DFT results

| Crystal | Symmetry | Case | Functional | Remark | Result |
|---|---|---|---|---|---|
| Ir | Fm-3m | tensile loading in the [210] direction, uniaxial stress state | RPBE | not checked against measurements; in r2SCAN an instability sets in before the peak | nominal tensile strain at the stress maximum 10 % |
| Mo | Im-3m | constant hydrostatic P = −2 GPa, (112)[-1-11] shear, other σij relaxed, stress and strain referenced to the state under P alone | r²SCAN | - | strain normal to the shear plane at 1.4% shear strain -0.2 %; strain normal to the shear plane at 3.5% shear strain -0.3 %; strain normal to the shear plane at 7% shear strain -0.4 %; strain normal to the shear plane at 10.5% shear strain -0.3 %; strain normal to the shear plane at 14% shear strain 0.0 %; strain normal to the shear plane at 15.8% shear strain 0.2 % |
| cyclo[CH(SiH)CHCHCHCH](ads) → Cp(ads) + SiH(ads) on the Si-terminated (111) surface of C54-TiSi₂ | - | - | r2SCAN+rVV10//rev-vdW-DF2 | not checked against measurements; the surface itself rearranges | ΔE_rxn (species adsorbed separately) -0.06 eV |
| L12 NbZn₃ | Pm-3m | DFT-r2SCAN optimised crystal structure | r2SCAN + Boltzmann transport with a constant mean free path | not checked against measurements | transverse orbital magnetoresistance Δρ/ρ at Bλ = 100 T nm (averaged over three axes) 0.63 %; transverse orbital magnetoresistance Δρ/ρ at Bλ = 1000 T nm (averaged over three axes) 22 %; longitudinal orbital magnetoresistance Δρ/ρ at Bℓ = 100 T nm, averaged over three axes 0.21 %; longitudinal orbital magnetoresistance Δρ/ρ at Bℓ = 1000 T nm, averaged over three axes 5.0 % |
| gas-phase bond cleavage in CBr₂I⁻ yielding CBr₂ + I⁻ | - | - | ωB97M-V//ωB97X-D3(BJ) | not checked against measurements | E_diss at 0 K 1.03 eV |
| an isolated pair of neutral Mn and Cd atoms | - | lowest electronic state found, spin-unrestricted | scalar-relativistic r2SCAN | - | number of spin-up minus spin-down electrons with the atoms 2.4 Å apart 5; number of spin-up minus spin-down electrons with the atoms 2.6 Å apart 5; number of spin-up minus spin-down electrons with the atoms 2.8 Å apart 5; number of spin-up minus spin-down electrons with the atoms 3 Å apart 5 |
| the aqueous cleavage of the Si-N bond of Si(OH)2-NH in the ring Si(OH)2NH(SiH2NH)2 (a cluster model of silicon nitride) by OH⁻ | - | 3 further explicit waters, etchant at 1 mol/L, associative path | B3LYP-D4/C-PCM | this method missed its lab check; ωB97M-V's Si-N barriers are far below those from measured etch rates | free energy difference at 25 °C between the two points that fix the ωB97M-V barrier (upper minus lower) 71.7 kJ/mol |
| InSb | F-43m | Zn_In at the ISF on the (111) plane, net charge -1, measured from its energy in the bulk on whichever side of the polar fault is lower in energy | r2SCAN (VASP) | not checked against measurements; uncertain by about 0.005 eV from the potential step across the fault | E_seg (hexagonal stacking, 0.5 Å from the fault midplane toward the cation face) 0.040 eV; segregation energy E_seg (negative if favourable) in locally hexagonal stacking, 3.3 Å from the fault centre on the anion-face side 0.022 eV; site energy ΔE in a cubic stacking environment, 4.3 Å from the centre of the planar defect towards the cation-terminated face 0.017 eV; site energy at 7.1 Å from the fault center toward the anion face (cubic stacking) 0.001 eV |
| amorphous SiO2 with 4.1 OH per nm² | - | etch step (*O)3Si(OH) + HF(g) + H2O(g) → (*O)3SiF + H2O(g) + H2O(g) (HF replacing OH, with H2O as the proton's relay), at a site where one Si atom starts bonded to O at 1.60, O at 1.63, O at 1.64, O at 1.64 Å, 1.45 nm² cell | r2SCAN+rVV10 | one patch of a glass that a learned potential made; one site of one small amorphous model; the surface is metastable, as it has a lower form | lower bound on the imaginary-mode wavenumber of the transition state 103 cm⁻¹ |
| PH₂⁻ formation through loss of neutral NH₂ in DEA to gaseous PH₂(NH₂) | - | - | PBE0-D3(BJ)//ωB97X-D3(BJ) | not checked against measurements | 0 K thermochemical threshold energy 1.98 eV |
| TiN(111) terminated by a full O overlayer where the next N plane would sit, with one H per three O | - | reaction O-H* + MoOCl4 → O-MoCl4(OH)*, 0.93 nm² surface unit cell | rev-vdW-DF2//r2SCAN+rVV10 | not checked against measurements | reaction energy to the adsorbed products, relative to the separated reactants -0.96 eV |
| β-Si₃N₄(0001) surface terminated with 6.0 NH₂ and 6.0 NH per nm² | - | band of the wag of CH2 bonded to two C (one mode per cell) at the reacting site after the step N-H* + Si(nPr)Cl3 → N-Si(nPr)Cl2* + HCl, 1.5 nm² supercell | r2SCAN+rVV10 | such values missed their lab check in r2SCAN+rVV10; the product may have lower forms | harm. freq. 1360 cm⁻¹ |
| ZnO | - | N_O-N_O pair, charge +1, spin 1/2, about C1 symmetry, nucleus: Zn with 3 O at 1.92 to 1.93 Å and 1 N at 2.11 Å, 2.82 Å from the atom with the most spin | HSE | this charge is never the stable one; the isotropic part lacks core polarization | a_iso(⁶⁷Zn) 26.0 MHz; ⁶⁷Zn anisotropic hyperfine constant b (A∥ = a + 2b) 3.08 MHz |
| gas-phase protolysis RhCp(CO)2 + N2H4 → Rh(NH2NH)(CO)2 + CpH | - | - | PBE0-D3(BJ)//ωB97X-D3(BJ) | the same calculation in ωB97M-V missed its lab check on transition metals' reaction enthalpies | reaction enthalpy ΔHr (298 K) 89.3 kJ/mol |
| NiSi | Pnma | suspended (010)-oriented film, 0.17 nm in thickness,, 1 ML, T = 300 K, I ∥ [001] | RPBE on rescaled r2SCAN geometries | not checked against measurements; as cut, the layer is separate chains rather than a bonded sheet; partly reconstructed from the ideal cut | conductance per unit width in the ballistic limit 1.79 G₀/nm; area-specific ballistic conductance G_bal/A 0.820 ×10¹⁵ S/m²; ballistic conductance per unit area normalised by its bulk value 1.67; CRTA conductivity divided by the bulk value at identical τ 0.965 |
| a free-standing (001) film of 6 cation layers cut from tetragonal (P42/nmc) Hf0.5Zr0.5O2 | - | indexed on a 3.6 × 3.6 × 5.2 Å cell, Hf and Zr in alternate planes, at -3% biaxial strain, bare | LDA on r2SCAN+rVV10 geometries | not checked against measurements | specific surface energy (mean of both faces, relative to the equally strained crystal) 1.65 J m⁻²; relative energy (unstrained monoclinic P21/c bulk taken as zero) 551.9 meV per cation; excess energy of the equally strained parent bulk over the zero-strain bulk monoclinic polymorph (P21/c) 137.8 meV per cation; magnitude of the vacuum-level offset between the two faces 0.00 eV |
| H-terminated Si(100)-(2×1), one H per dimer atom, with 2.5 HCl per nm² adsorbed | - | reaction HCl(g) → HCl(surface, split or whole), surface unit cell of 1.18 nm² | rev-vdW-DF2//r2SCAN+rVV10 | r2SCAN+rVV10 missed its lab check on metals; a rebuilt layer, which a real surface needn't reach | ΔEr averaged over coverage from 0 to this value -0.93 eV; ΔEr averaged over the coverage interval starting at 1.7 nm⁻² and ending at this coverage -0.75 eV |
| Ge | Fd-3m | Ge-site Hf at the (111) ESF, charge state 0 | r2SCAN (VASP) | - | net atomic charge of Hf from Bader analysis, site nearest the fault plane 1.5 e; distance from Hf on the site closest to the fault plane to its nearest Ge neighbor 2.604 Å; off-site shift Δr(Hf) at the site closest to the fault 0.08 Å; Q_Bader(Hf), far from the fault 1.5 e; distance from Hf to its nearest Ge neighbor in the bulk-like region far from the fault 2.604 Å; Hf off-site displacement (far from the fault plane) 0.00 Å |
| O-deficient, La-doped monoclinic Hf₀.₅Zr₀.₅O₂ (P21/c), 18.8% of cation sites holding La and 4.69% of O sites empty for charge neutrality | - | fully relaxed Hf₁₃Zr₁₃La₆O₆₁ supercell, one special quasi-random structure | r2SCAN+rVV10 | not checked against measurements; the polar phase is strongly distorted | energy referenced to the polar Pca21 structure 29.2 meV per formula unit |
| amorphous In-Ga-Zn oxide (In:Ga:Zn = 1:3:2) | - | Ga atom (bonded to 4 O; 3.70 Å from the defect) at an O vacancy holding one H (charge +1; as H on metal; the missing O was bonded to 2 In, 1 Ga and 1 Zn; nearest metals Ga at 1.7 Å, In at 2.1 Å, In at 2.6 Å, Zn at 2.6 Å and Ga at 3.7 Å) | HSE06 on r2SCAN geometries | such values missed their lab check; a learned potential made the glass | C_Q (e²qQ/h) of ⁷¹Ga -19.9 MHz |
| vacancy-compensated La-doped Pca2₁ Hf₀.₇₅Zr₀.₂₅O₂, La on 6.25% of cation sites and vacancies on 1.56% of O sites | - | fully relaxed Hf₂₃Zr₇La₂O₆₃ supercell, one special quasi-random structure | GGA-PBEsol | - | mean static dielectric constant at fixed strain 24.1; static dielectric constant for E ∥ a (long axis), clamped cell 21.4; static dielectric tensor component ε22 at constant strain 25.7; static dielectric tensor component ε33 at fixed strain, with 3 along the polar axis c 25.1 |
| cubic CaF₂ | - | Ruᵢ defect | DD-RSH-CAM | - | shortest Ru–F bond length, q = -2 2.15 Å; shortest Ru–Ca bond length, q = -3 2.32 Å; shortest Ru–Ca bond length, q = -4 2.47 Å |
| LiNbO3-type LiTaO₃ | - | Moᵢ defect, at the chemical-potential limit giving the lowest formation energy, Δμ(Mo) = 0 eV (elemental reference) | r2SCAN with HSE06 band edges | a lower state may be missing; the guest may have taken a host atom's site; not checked against measurements | defect formation energy at the valence band maximum (q = +3) -8.82 eV; defect formation energy at the valence band maximum (q = +2) -4.71 eV |
| the reaction Ru(dmbd)(CO)* → Ru(dmbd)* + CO* on Ru(0001) | - | dmbd: 2,3-dimethylbutadiene | optB88-vdW//rev-vdW-DF2 | this method puts whole depositions too far uphill | ΔE_rxn (species adsorbed separately) -0.13 eV |